compound, symmetry, case, theory, remark, result
amorphous 4:1:1 indium-gallium-zinc oxide, -, metal atom (of those within 4 Å) whose 1s level changes most at an O vacancy (charge +2), HSE06 ΔSCF on r2SCAN geometries, "not checked against measurements; a learned potential made the glass; without the cell's charged background, about 0.2 eV higher per unit of positive charge; most sites include a lasting rearrangement of the glass", "In 3d core-level shift (CLS) averaged over 13 In sites and referenced to the mean In binding energy in the defect-free film 0.36 eV; minimum In 3d core-level binding-energy shift over 13 In sites (relative to the In mean in the defect-free film) -0.66 eV; In 3d core-level shift (CLS) from the mean In 3d BE of the defect-free film, maximum across the 13 sites that are In 0.92 eV"
Mo, Im-3m, "free-standing 1.12 nm thick (110) film, 5 atomic layers, with 7.1 H atoms/nm² adsorbed in an ordered layer on the top face", r2SCAN, -, N(EF) per atom of the conductor 0.757 states/(eV atom)
Te-alloyed polar Pca2₁ Hf0.5Zr0.5O2 with Te on 3.12% of cation sites, -, "stress-free, one Zr16Hf15TeO64 SQS, monodomain, 1 = long axis, 3 = polarization direction with fluorite as the nonpolar reference", r2SCAN, not checked against measurements, piezoelectric coefficient e33 -1.20 C/m2; piezoelectric coefficient e31 -1.85 C/m2; piezoelectric coefficient e32 -1.51 C/m2; piezoelectric coefficient e15 -0.31 C/m2; piezoelectric coefficient e24 0.67 C/m2
N on O's site in amorphous In-Ga oxide (In:Ga = 1:1), -, "at an O site originally bonded to Ga at 1.82 Å, In at 2.03 Å, Ga at 2.11 Å, Fermi level at the conduction band minimum, against ½N2 and ½O2", HISS, "a learned potential made the glass; not checked against measurements, and a related check on crystals missed; a single hole may be bound too weakly; one site in one model; includes a lasting rearrangement of the glass", "defect formation energy, q = 0 4.62 eV"
isolated system of one neutral neon atom and one neutral sulfur atom, -, "spin-polarized (unrestricted), lowest state found", scalar-relativistic PBE0, unlike r2SCAN's, net number of unpaired spins at a separation of 0.15 Å 0.00; net number of unpaired spins at a separation of 0.2 Å 0.00; net number of unpaired spins at a separation of 0.25 Å 0.00; net number of unpaired spins at a separation of 1.8 Å 0.00
"OH* + * → H* + O* on Si-terminated Mo5Si3(110), with * a surface site", -, -, r2SCAN+rVV10//rev-vdW-DF2, the same calculation in rev-vdW-DF2 missed its lab check, forward activation barrier from the adsorbed reactant 1.05 eV
gas-phase formation of IrCl(CO)3 and CH3CHCH2 from Ir(CH2CHCH2)(CO)3 and HCl by protonolysis, -, -, ωB97X-D3(BJ), -, distance between the newly bonded Ir and Cl atoms in the first product 2.33 angstrom; Ir–Cl Mayer bond order in the first product (new bond) 0.75; Hirshfeld partial charge on the Ir atom of the first product 0.00 e; H–C internuclear separation for the new bond in the second-listed product 1.10 angstrom; second-product Mayer bond order for the newly created H–C bond 0.96
zinc-blende BAs, -, "As-site F, net charge -1 e, 1 unpaired e⁻, F relaxed away from the ideal site, free-carrier scattering not included", HSE06 (partly with r2SCAN force constants) + T-matrix and Boltzmann transport, "the same calculation in r2SCAN missed its lab check on dopants that give free carriers; leaves out scattering by the defect's spin or reorientation; rough, as it's largely extrapolated to long waves", "lattice thermal conductivity κL (300 K, 1e21 defects/cm³) 36.9 W m-1 K-1"
amorphous 1:4:1 indium-gallium-zinc oxide, -, "O atom (bonded to 2 Ga and 1 Zn at 1.80 to 1.97 Å), sample 2, generated by quenching, no defect introduced", r2SCAN, such values missed their lab check; a learned potential made the glass, oxygen-17 quadrupolar coupling C_Q 5.16 MHz; quadrupole asymmetry parameter η 0.83
"native oxide of tungsten, modeled as amorphous WO3 with 4.1 OH per nm²", -, "reaction O-H* + Ru(tmm)(CO)3 → O-Ru(CO)3(tmm·H)* (Ru(tmm)(CO)3 = tricarbonyl(trimethylenemethane)ruthenium) at a full inhibitor layer of butylphosphonic acid (bound by BuPO3H2 + OH* → PC4H10O3* + H2O; 1.4 per nm²), surface cell area 1.46 nm²", r2SCAN+rVV10, not checked against measurements; one patch of a glass that a learned potential made, "transition-state energy referenced to the reactants at infinite separation 0.01 eV; ΔE‡ (from the adsorbed state) 0.75 eV; shift of the transition-state energy by the inhibitor, inhibited less uninhibited surface, each at its best site -0.21 eV; energy of the adsorbed products relative to the separated reactants -1.00 eV"
"Si(100)-(2×1), with one F on each dimer atom", -, "etch step (*Ge)2(*GeF)SiF + HF(g) → (*Ge)(*GeF)SiF2 + *GeH (HF breaking the Si-Ge back bond; Ge in place of three of the site's Si neighbours), 1.18 nm² cell", transition-state theory on r2SCAN+rVV10, this method missed its lab check on barriers, log10 of the rate of passage through the TS in s⁻¹ per free site from the gas-phase reactant at 1 Torr and 25 °C -13.8; log10 of the rate of passage through the TS in s⁻¹ per free site from the gas-phase reactant at 1 Torr and 250 °C -6.7; log10 of the rate of passage through the TS in s⁻¹ per free site from the gas-phase reactant at 1 Torr and 600 °C -2.8; log base 10 of the per-second reaction rate constant of the adsorbed species at 25 °C -11.0; log base 10 of the per-second reaction rate constant of the adsorbed species at 250 °C -1.2; log base 10 of the per-second reaction rate constant of the adsorbed species at 600 °C 3.9
3C-SiC, "F-43m, cubic", "complex formed by a C monovacancy and an interstitial H atom, 3C polytype, charge 0, spin 1/2, about C2v symmetry, nucleus: Si with 4 C at 1.87 to 1.89 Å, 3.0 Å from the atom with the most spin, mean of 4 alike", HSE06, the isotropic part lacks core polarization, smallest-magnitude principal value of the ²⁹Si hyperfine tensor -13.3 MHz; middle principal silicon-29 HFC value by magnitude -13.6 MHz; ²⁹Si HF tensor principal value Aii (largest in magnitude) -17.2 MHz
Te-I, -, substitutional P, r2SCAN+rVV10, -, QTAIM charge of the P atom with the defect in the -1 charge state -0.26 e
single Ru vacancy at the mixed Al/Ru-terminated Ru2Al3(110) surface (Os2Al3 type), -, "ideal, unreconstructed surface", PBEsol, not checked against measurements; this ideal face wouldn't be stable in equilibrium; uses lower magnetic states in which it wasn't relaxed, E_f^eff at 300 °C (relative to stoichiometric bulk) 0.43 eV
bixbyite In2O3, "Ia-3, cubic", "complex formed by In-site Ge and O-site N, charge +1, spin 1/2, on the In site with 6 O at a mean 2.18 Å, about C1 symmetry, nucleus: In with 6 O at 2.12 to 2.29 Å, 4.06 Å from the atom with the most spin", PBEsol on HSE06 geometries, this charge is never the stable one, Voronoi spin population of the atom 0.000 electrons
Ru, P63/mmc, Nb on Ru's site at the top of the slip by 1/3[-12-10] on (10-10), RPBE on r2SCAN geometries, not checked against measurements; the reference site may not be converged, segregation energy at the site closest to the fault plane (negative = bound) -0.527 eV